Compound	Symmetry	Case	Theory	CBM effective mass [m_0]
trigonal In3GaSe2S2	P3m1	-	PBE+D3	0.12
monoclinic YAl3O6	C2/m	-3.6% biaxial strain in the (001) plane	vdW-DF-cx	0.47
orthorhombic Ca2ZrSnO6	Amm2	-	RPBE	0.52
cubic KCdF3	Pm-3m	at 3 GPa	r²SCAN	0.47